Calculations on RbLiSnBrCl5 (space group P1) with SevenNet-l3i5+D3(BJ) (machine-learned potential) yield a B0 of 14 GPa.

With vdW-DF2, we obtain for Rb2GeClI2Br (space group Immm) a B0 of 16 GPa.

Calculations on PtNi2B (space group Cmcm) with r²SCAN yield a B0 of 244 GPa.

With GGA-PBEsol, we obtain for Li2TlAsSe2S2 (space group Fmm2) a B0 of 27 GPa.

Calculations on TaNb6Ru7 (space group C2/m) with PET-OMat-S (machine-learned potential) yield a B0 of 228 GPa.

With PET-OMat-S+D3(BJ) (machine-learned potential), we obtain for thallium(III) chloride (TlCl3) (space group C2/m) a B0 of 13 GPa.

With EAM (force field), we obtain for Co2Cu5Al (space group Pmm2) a B0 of 99 GPa.

With GGA-PBEsol, we obtain for CoNiW2P4 (space group P-3m1) a B0 of 230 GPa.

With SevenNet-0 (machine-learned potential), we obtain for Pd5Sn (space group Cmmm) a B0 of 161 GPa.

Calculations on TaNb2MoW2 (space group C2/m) with PET-MAD-S 1.6 (machine-learned potential) yield a B0 of 172 GPa.

Calculations on PtZn5Co3 (space group Imm2) with PET-OMat-S (machine-learned potential) yield a B0 of 135 GPa.

Calculations on Si6CSn3Ge2 (space group C2) with SevenNet-0 (machine-learned potential) yield a B0 of 69 GPa.

Calculations on ZnCdHgO3 (space group C2/m) with MACE-MPA-0 (machine-learned potential) yield a B0 of 104 GPa.

Calculations on Ag2Au6Al (space group Immm) with r²SCAN yield a B0 of 140 GPa.

With GGA-PBEsol, we obtain for KAgCl3 (space group C2/c) a B0 of 14 GPa.

With PET-MAD-S 1.6+D3(BJ) (machine-learned potential), we obtain for Ga5N2P2As (space group Imm2) a B0 of 112 GPa.

Calculations on ScPtAu (space group I4mm) with PET-OMat-S (machine-learned potential) yield a B0 of 126 GPa.

With PET-MAD-S 1.6 (machine-learned potential), we obtain for Cs3RbHg4 (space group P1) a B0 of 8 GPa.

Calculations on Ca3Ag6Sn4Si2 (space group C2/m) with PET-MAD-S 1.6 (machine-learned potential) yield a B0 of 63 GPa.

Calculations on InGaAl8P8Sb2 (space group C2) with PET-OMAD-S+D3(BJ) (machine-learned potential) yield a B0 of 78 GPa.

With GGA-PBEsol, we obtain for Pb6S2Te3Se (space group Cm) a B0 of 50 GPa.

With HSE06, we obtain for La3Rh9B2Ge (space group P-3m1) a B0 of 164 GPa.

Calculations on silver metaborate (AgBO2) (space group C2/c) with rev-vdW-DF2 yield a B0 of 82 GPa.

Calculations on In5SbP2S3 (space group Pmm2) with PET-OMat-S (machine-learned potential) yield a B0 of 31 GPa.

With MACE-MPA-0 (machine-learned potential), we obtain for Ca4Ag2Ga (space group R-3m) a B0 of 28 GPa.

Calculations on Mo2SeTe3 (space group Cm) with rVV10 yield a B0 of 41 GPa.

With GGA-PBEsol, we obtain for Fe2NiGa (space group P4/mmm) a B0 of 190 GPa.

Calculations on Sr2AsAt (space group R-3m) with GGA-PBEsol yield a B0 of 29 GPa.

Calculations on Mg2PbSe2Te (space group Cmc21) with GGA-PBEsol yield a B0 of 37 GPa.

With PET-MAD-S 1.6 (machine-learned potential), we obtain for Ba4In3GaBi4 (space group P3m1) a B0 of 33 GPa.

With GGA-PBEsol, we obtain for Mg2CdHgSe4 (space group P3m1) a B0 of 49 GPa.

Calculations on Ti4SnTe8 (space group F-43m) with GGA-PBEsol yield a B0 of 47 GPa.